Computed values

Compound & Symmetry & System & experiment & Functional & Theoretical direct band gap [eV] \\
\hline
hexagonal SrAgAs & #194 & - & - & PBE0 & 1.004 \\
rutile TiO$_{2}$ & - & - & smallest direct gap 3.2 eV (rutile) & PBEsol+SOC & 1.842 \\
tetragonal Mg$_{2}$SnSiN$_{4}$ & #121 & under 20 GPa pressure & - & HSE06 & 3.943 \\
tetragonal Si$_{3}$GeSn$_{2}$ & #119 & +3% (001) biaxial strain, out-of-plane dimension fixed & - & r2SCANh & 0.558 \\
trigonal ZnTe & #164 & - & ZnTe (F-43m): band gap 2.26 eV (bulk) & GW (G0W0@PBE) & 1.718 \\
rhombohedral MgLa$_{2}$SnO$_{6}$ & #148 & - & - & OFR2 & 4.500 \\
hexagonal GaS & - & sheared by +3.6% between the [1$\bar{1}$00] and [0001] axes & unstrained GaS (P63/mmc): smallest direct gap 2.8 eV (298 K, approximate one-photon absorption edge) & rVV10 & 1.065 \\
wurtzite MgSe & - & +1.5% axial strain in the [11$\bar{2}$0] direction & unstrained MgSe (zincblende, F-43m): band gap 4.0 eV & HSE06 & 3.614 \\